First-principles data

HISS run on Ge dangling bond back-bonded to two Ge and one O near the HfO2/Ge(001) interface, 0.4 Å into the Ge from interface 2, the lower (001) face of Ge against HfO2, total charge 0, reaction: among the atoms of Ge-H + HF, a step that breaks Ge-H, O-Hf, Hf-O, O-H and Hf-F and forms Ge-F, Hf-O and H-H (remark: one path at one site in one model; an end point may not be fully relaxed; may include a change elsewhere in the stack; not checked against measurements) finished: FS energy vs. lone neutral passivated center and HF(g) = 0.19 eV